Q: What does HSE give for Nb at the Si position (Nb_Si) in α-quartz silica (P3221) (charge 0, spin 1/2, about C2 symmetry, nucleus: Nb with 4 O at 1.89 to 1.90 Å, part of the defect and with the most spin) (remark: transition-metal guests' couplings missed their lab check; much of the isotropic part may be the PAW potential's error; the PAW potential put a test molecule's isotropic part far off; the orbital term is left out, and may be large)?
A: The principal ⁹³Nb hyperfine value (smallest in size) is 149 MHz, the principal ⁹³Nb hyperfine value (middle in size) is 178 MHz, the principal ⁹³Nb hyperfine value (largest in size) is 395 MHz and the core-polarization part of the isotropic ⁹³Nb hyperfine coupling is -43.0 MHz.